amorphous Si₃₀.₂Y₃.₇O₆₆ / r2SCAN+rVV10 (remark: a learned potential made the glass; the cells have voids; this method failed its lab check; its conductivities tend to be low) / harmonic (Allen-Feldman) thermal conductivity at 100 K 0.436 W/(m·K) / harmonic (Allen-Feldman) thermal conductivity at 150 K 0.597 W/(m·K) / harmonic (Allen-Feldman) thermal conductivity at 200 K 0.709 W/(m·K) / harmonic (Allen-Feldman) thermal conductivity at 250 K 0.791 W/(m·K) / harmonic (Allen-Feldman) thermal conductivity at 400 K 0.938 W/(m·K) / harmonic (Allen-Feldman) thermal conductivity at 500 K 0.993 W/(m·K)
amorphous germanium-antimony-sulfur (31 at.% Ge, 33 at.% Sb and 36 at.% S) / r2SCAN+rVV10 (remark: a learned potential made the glass; this method failed its lab check; its conductivities tend to be low) / harmonic (Allen-Feldman) thermal conductivity at 100 K 0.164 W/(m·K) / harmonic (Allen-Feldman) thermal conductivity at 150 K 0.176 W/(m·K) / harmonic (Allen-Feldman) thermal conductivity at 200 K 0.181 W/(m·K) / harmonic (Allen-Feldman) thermal conductivity at 250 K 0.184 W/(m·K) / harmonic (Allen-Feldman) thermal conductivity at 400 K 0.188 W/(m·K) / harmonic (Allen-Feldman) thermal conductivity at 500 K 0.188 W/(m·K)
amorphous SiC₀.₀₈₇ (density 2.266 g/cm³) / r2SCAN+rVV10 (remark: a learned potential made the glass) / tensile modulus 116.342 GPa / average bond length 2.308 angstrom / energy of formation ΔE_f 0.290 eV atom⁻¹ / hydrostatic pressure -2.506 GPa
amorphous Si₂₇.₃Sr₁₁.₇O₅₀N₁₁ / r2SCAN+rVV10 (remark: a learned potential made the glass; this method failed its lab check; its conductivities tend to be low) / harmonic (Allen-Feldman) thermal conductivity at 600 K 0.859 W/(m·K)
amorphous Al₂₅.₅Y₁₁Si₅.₉O₃₉.₁N₁₈.₄ / r2SCAN+rVV10 (remark: a learned potential made the glass) / density 3.73 g/cm^3
an amorphous solid of 30.0% Li2O, 70.0% GeO2 by moles / r2SCAN+rVV10 (remark: a learned potential made the glass) / electronic dielectric constant ε_el 2.90 / static permittivity ε_s 8.44
amorphous WO3, N on O's site, mean over sites / DFT-r2SCAN (remark: the same calculation in HSE06 failed its lab check; a learned potential made the glass) / (1+/0) CTL above the VBM 2.02 eV / (0/1-) CTL above the VBM 1.15 eV / (1+/1-) CTL above the VBM 1.58 eV
amorphous Si70K30 oxide / r2SCAN+rVV10 (remark: a learned potential made the glass; the cells have voids; this method failed its lab check; its conductivities tend to be low) / harmonic (Allen-Feldman) thermal conductivity at 600 K 0.748 W/(m·K)